Computed values

Fe<sub>3</sub>PtN (R-3m, rhombohedral)
functional: r2SCAN
lattice parameter a: 5.439 Å
unit-cell edge length c: 6.666 Å

LaGaSbBi (P2<sub>1</sub>, monoclinic)
functional: PBEsol
lattice parameter a: 4.372 Å
cell length b: 4.453 Å
unit-cell edge length c: 11.67 Å

GaVO4 (Cmcm)
functional: HSE06
lattice parameter a: 5.558 Å
cell length b: 8.233 Å
unit-cell edge length c: 6.043 Å
ρ: 4.436 g/cm³
average nearest-neighbor distance ⟨d<sub>NN</sub>⟩: 1.737 Å
min. internuclear distance: 1.634 Å

Cd4STe3 (Pmm2), Sb substituting for Te (site 2 of 2), 1 in 12
functional: r2SCAN
lattice parameter a: 4.487 Å
cell length b: 9.005 Å
unit-cell edge length c: 6.419 Å
average bond length at the dopant site (4 nearest neighbors): 2.756 Å
volume change per atom: -0.233 %